Simulation summary

At the PBEsol level, Pb2ZrHfO6 (P4mm) shows a harmonic mean of the directional hole effective masses of 0.568 mₑ.